Calculated properties

| compound | space group | case | method | remark | result |
|---|---|---|---|---|---|
| IrAl | Pm-3m, cubic | freestanding 3.14-nm-thick (100)-oriented thin film, 21 atomic planes, top and bottom surfaces terminated by aluminum | DFT (r2SCAN) | magnetic here, unlike the bulk, perhaps spuriously | maximum atomic magnetic moment 0.20 Bohr magnetons; min. on-site moment μ_min (negative if antiparallel to μ_max) 0.00 Bohr magnetons; net total of the atom-resolved magnetic moments (21-atom cell) 0.86 Bohr magnetons |
| ruthenium | P6_3/mmc, hexagonal | freestanding 3.05-nm-thick (10-10)-oriented thin film, atomic layers: 26, termination: Ru (both surfaces), as-cut outer layer spacing: 0.78 Å | RPBE on rescaled r²SCAN geometries | functionals differ widely on its moments | maximum atomic magnetic moment 0.25 Bohr magnetons; min. on-site moment μ_min (negative if antiparallel to μ_max) -0.01 Bohr magnetons; net total of the atom-resolved magnetic moments (26-atom cell) 0.62 Bohr magnetons |
| osmium | P6_3/mmc, hexagonal | freestanding [2-1-10]-oriented nanowire, 1.23 nm in diameter,, periodic cell containing 23 atoms | DFT (r2SCAN) | magnetic here, unlike the bulk, perhaps spuriously; functionals differ widely on its moments; its moments gain little, and may vanish with more k-points | maximum atomic magnetic moment 0.26 Bohr magnetons; min. on-site moment μ_min (negative if antiparallel to μ_max) -0.07 Bohr magnetons; net total of the atom-resolved magnetic moments (23-atom cell) 0.68 Bohr magnetons |
| iridium | Fm-3m, cubic | freestanding [110]-oriented nanowire, 1.24 nm in diameter,, periodic cell containing 23 atoms | RPBE on rescaled r²SCAN geometries | functionals differ widely on its moments; its moments gain little, and may vanish with more k-points | maximum atomic magnetic moment 0.00 Bohr magnetons |
| cobalt monosilicide | P2_13, cubic | freestanding [111]-oriented nanowire, 0.98 nm in diameter,, 54 atoms per unit cell, composition Co27Si27 | PBEsol on rescaled r²SCAN geometries | partly reconstructed from the ideal cut | maximum atomic magnetic moment 1.13 Bohr magnetons; min. on-site moment μ_min (negative if antiparallel to μ_max) -0.03 Bohr magnetons; net total of the atom-resolved magnetic moments (54-atom cell) 8.48 Bohr magnetons |
| tantalum phosphide | I4_1md, tetragonal | freestanding 1.74-nm-thick (112)-oriented thin film, 16 atomic planes, top and bottom surfaces differ, upper one terminated by Ta | PBEsol on rescaled r²SCAN geometries | functionals differ widely on its moments | maximum atomic magnetic moment 0.00 Bohr magnetons |
| cobalt | P6_3/mmc, hexagonal | (0001) cleavage through a layer of substitutional Zr on Co sites, 4.78 Zr atoms/nm² (1 per 4 primitive surface cells), charge-neutral supercell, cleaved between atomic layers 1.98 Å apart | DFT (PBEsol) | - | largest site magnetic moment with the two halves pulled rigidly apart by 2.2 Å 1.81 Bohr magnetons; max. atomic magnetic moment (rigid cleavage, fully separated) 1.81 Bohr magnetons |
| tantalum arsenide | I4_1md, tetragonal | freestanding [100]-oriented nanowire, 0.44 nm in diameter,, 3 atoms per unit cell, composition TaAs2 | DFT (r2SCAN) | the relaxation wasn't fully converged; magnetic here, unlike the bulk, perhaps spuriously | maximum atomic magnetic moment 0.70 Bohr magnetons; min. on-site moment μ_min (negative if antiparallel to μ_max) -0.07 Bohr magnetons; net total of the atom-resolved magnetic moments (3-atom cell) 0.56 Bohr magnetons |
| tungsten carbide | P-6m2, hexagonal | freestanding [0001]-oriented nanowire, 1.06 nm in diameter,, 24 atoms per unit cell, composition W12C12 | DFT (r2SCAN) | magnetic here, unlike the bulk, perhaps spuriously; functionals differ widely on its moments | maximum atomic magnetic moment 0.21 Bohr magnetons; min. on-site moment μ_min (negative if antiparallel to μ_max) -0.20 Bohr magnetons; net total of the atom-resolved magnetic moments (24-atom cell) 0.04 Bohr magnetons |
| rhodium | Fm-3m, cubic | freestanding 1.76-nm-thick (111)-oriented thin film, 8 atomic layers thick, top surface covered by an ordered oxygen overlayer at 8 atoms nm⁻² | PBEsol on rescaled r²SCAN geometries | functionals differ widely on its moments | maximum atomic magnetic moment 0.00 Bohr magnetons |
| Nb | Im-3m | free-standing 0.79 nm diameter [100] nanowire, 9 atoms per repeat | RPBE on rescaled r²SCAN geometries | functionals differ widely on its moments | maximum atomic magnetic moment 0.33 Bohr magnetons; min. on-site moment μ_min (negative if antiparallel to μ_max) 0.05 Bohr magnetons; net total of the atom-resolved magnetic moments (9-atom cell) 1.93 Bohr magnetons |
| molybdenum | Im-3m, cubic | freestanding 0.18-nm-thick (111)-oriented thin film, number of atomic layers N = 2 | RPBE on rescaled r²SCAN geometries | - | maximum atomic magnetic moment 2.39 Bohr magnetons; min. on-site moment μ_min (negative if antiparallel to μ_max) -2.39 Bohr magnetons; net total of the atom-resolved magnetic moments (2-atom cell) 0.00 Bohr magnetons |
| niobium phosphide | I4_1md, tetragonal | freestanding 0.66-nm-thick (112)-oriented thin film, 6 atomic planes, top and bottom surfaces differ, upper one terminated by Nb | PBEsol on rescaled r²SCAN geometries | functionals differ widely on its moments | maximum atomic magnetic moment 0.00 Bohr magnetons |
| platinum | Fm-3m, cubic | freestanding [111]-oriented nanowire, 0.73 nm in diameter,, periodic cell containing 19 atoms | DFT (PBEsol) | - | maximum atomic magnetic moment 0.53 Bohr magnetons; min. on-site moment μ_min (negative if antiparallel to μ_max) 0.08 Bohr magnetons; net total of the atom-resolved magnetic moments (19-atom cell) 2.87 Bohr magnetons |
| titanium nitride | Fm-3m, cubic | freestanding [111]-oriented nanowire, 0.63 nm in diameter,, 24 atoms per unit cell, composition Ti12N12 | DFT (r2SCAN) | magnetic here, unlike the bulk, perhaps spuriously | maximum atomic magnetic moment 0.45 Bohr magnetons; min. on-site moment μ_min (negative if antiparallel to μ_max) -0.03 Bohr magnetons; net total of the atom-resolved magnetic moments (24-atom cell) 2.39 Bohr magnetons |
| zirconium nitride | Fm-3m, cubic | freestanding [110]-oriented nanowire, 0.81 nm in diameter,, 14 atoms per unit cell, composition Zr7N7 | PBEsol on rescaled r²SCAN geometries | another spin state competes | maximum atomic magnetic moment 0.37 Bohr magnetons; min. on-site moment μ_min (negative if antiparallel to μ_max) -0.05 Bohr magnetons; net total of the atom-resolved magnetic moments (14-atom cell) 0.59 Bohr magnetons |